DFT results

crystal, symmetry, case, functional, remark, result
cubic Al2PtIr, Fm-3m, -, DFT (LDA), -, DOS near E_F (about ±0.2 eV) 0.593 states/eV per atom; mean Fermi speed 5.117 10⁵ m/s
tetragonal ZnZrMg, P4/nmm, -, DFT-PBEsol, -, C33 87.78 GPa; C44 55.61 GPa; Drude plasma energy ħω_p averaged over directions 4.355 eV; basal-plane Drude plasma energy ħω_p 4.908 eV; unscreened plasma frequency along c 2.952 eV; direction-averaged ρλ 14.25 10⁻¹⁶ Ω m²
CaCuP, P63/mmc, -, DFT-HSE06, -, lowest optical-branch frequency at the BZ center (negative for an imaginary mode) 102.1 cm-1
SrZn2AlGe, Fmm2, -, HSEsol, -, DOS near E_F (about ±0.4 eV) 0.190 states/eV per atom
tetragonal CuAgPS4, I-4, under biaxial strain of -1.5% in the (001) plane, PET-OMAD-S (machine-learned potential), -, V/N 20.6 Å3/atom
trigonal Al8YSr3, P3m1, -, vdW-DF-C09, doubtful: it includes the strain energy of another functional's geometry, E_f -0.38 eV/atom
tetragonal CuBiSeO, P4/nmm, P = 6 GPa, DFT-PBEsol, -, lowest optical-branch frequency at the BZ center (negative for an imaginary mode) 68.17 cm-1
GaAlS2Se, Cm, +1% biaxial strain in the (100) plane, GW (G0W0@HSE06), -, calculated bandgap energy 3.63 eV
CdHg2ZnTeS3, Cm, -, DFT-HSE06, -, effective mass of electrons 0.09 m_0
tetragonal InCuAg, I4mm, -, DFT-r2SCAN, -, length of lattice vector a 3.276 Å; c-axis length 9.400 Å; crystal density 9.421 g/cm³; average nearest-neighbour interatomic distance 2.729 Å; shortest bond length from In to its first coordination sphere 2.770 Å; longest In bond length in the first coordination shell 3.276 Å
Na2TeCl2Br4, I4/m, -, DFT-HSE06, doubtful: it relaxed to a cell whose proportions differ from the given one's by over 8%, effective mass of electrons 2.59 m_0
orthorhombic W3Ge4Si2, C222, -, PET-MAD-S 1.6 (machine-learned potential), -, E_f 0.06 eV/atom